Calculated properties

Calculations on YZrMn₁₇ (space group P1, #1) with r²SCAN yield an average Bader charge of Y of 1.65 e, an average Bader charge of Zr of 1.39 e and an average Bader charge of Mn of -0.18 e.
Calculations on Ba2HfF8 (space group Cm) with r²SCAN yield an average Bader charge of Ba of 1.74 e, an average Bader charge of Hf of 2.92 e and an average Bader charge of F of -0.80 e.
Calculations on Ba₄Au₃Ge₅ (space group P6̄m2, #187) with r²SCAN yield an average Bader charge of Ba of 1.30 e, an average Bader charge of Au of -0.93 e and an average Bader charge of Ge of -0.48 e.
Calculations on PbCuO2Cl (space group Cmcm) with r²SCAN+U yield an average Bader charge of Pb of 1.47 e, an average Bader charge of Cu of 1.25 e, an average Bader charge of O of -1.00 e and an average Bader charge of Cl of -0.71 e.
Calculations on Rh4Ge3Si (space group Pm) with r²SCAN yield an average Bader charge of Rh of -0.50 e, an average Bader charge of Ge of 0.41 e and an average Bader charge of Si of 0.80 e.
Calculations on NbCuSn (space group Pnma, #62) with r²SCAN yield an average Bader charge of Nb of 0.90 e, an average Bader charge of Cu of -0.63 e and an average Bader charge of Sn of -0.27 e.
With r²SCAN, we obtain for Pd8Au2S (space group P-1) an average Bader charge of Pd of 0.06 e, an average Bader charge of Au of -0.17 e and an average Bader charge of S of -0.14 e.
Calculations on La₄GeAsI₂ (space group P2/m, #10) with r²SCAN+rVV10 yield an average Bader charge of La of 1.42 e, an average Bader charge of Ge of -2.03 e, an average Bader charge of As of -1.90 e and an average Bader charge of I of -0.89 e.
Calculations on CsYbGaS3 (space group Cmcm) with r²SCAN+rVV10 yield an average Bader charge of Cs of 0.82 e, an average Bader charge of Yb of 1.61 e, an average Bader charge of Ga of 1.14 e and an average Bader charge of S of -1.19 e.
Calculations on Ca₂TaMoO₆ (space group P2₁/m, #11) with r²SCAN+U yield an average Bader charge of Ca of 1.60 e, an average Bader charge of Ta of 2.97 e, an average Bader charge of Mo of 1.98 e and an average Bader charge of O of -1.36 e.
With r²SCAN+rVV10, we obtain for ordered InI₀.₂₅Br₀.₂₅Cl₀.₅ (space group P2/m, #10) an average Bader charge of In of 0.71 e, an average Bader charge of I of -0.59 e, an average Bader charge of Br of -0.70 e and an average Bader charge of Cl of -0.78 e.
With r²SCAN, we obtain for ZrPt₂Ag (space group P4/mmm, #123) an average Bader charge of Zr of 1.92 e, an average Bader charge of Pt of -0.98 e and an average Bader charge of Ag of 0.04 e.